First-principles data

compound & symmetry & functional & volume [Å³ per atom] \\
\hline
cubic Ti$_3$CrC$_4$ & Pm$\bar{3}$m & DFT-r2SCAN & 9.8 \\
orthorhombic Co$_2$Rh & Pnma & DFT-PBEsol & 11.6 \\